r2SCAN meta-GGA run on titanium at the (11-24)[1-100] symmetric tilt grain boundary in hcp ruthenium, most favorable segregation site, 1 solute per 0.65 nm² finished: minimum Ti-Ru distance from the solute = 2.73 Å, Bader charge of the Ti solute = 1.45 e, Voronoi polyhedral volume of the Ti solute atom = 15.8 Å^3
PBEsol on rescaled r2SCAN geometries run on NiSi2 [Fm-3m], free-standing 0.38 nm thick (110) film, 2 atomic layers, 300 K, current along [001] (remark: not checked against measurements) finished: ballistic electrical conductance per unit transverse length = 3.48 G₀/nm, ballistic electrical conductance divided by cross-section area = 0.708 ×10¹⁵ S/m², specific ballistic conductance (G/A) divided by its bulk value = 1.28, CRTA conductivity divided by the bulk value at identical τ = 1.16